DFT results

When Cl_O in low-density a-InGaZnO<sub>4</sub> (5.24 g/cm³) (at an O site originally bonded to Ga at 1.82 Å, Zn at 1.90 Å, In at 2.11 Å) is calculated with HISS (remark: a learned potential made the glass; not checked against measurements; one site in one model; the ion has left its site, so it's more like an interstitial near a neutral vacancy), the trap depth E<sub>c</sub> − E<sub>t</sub> (+/-) is 0.12 eV.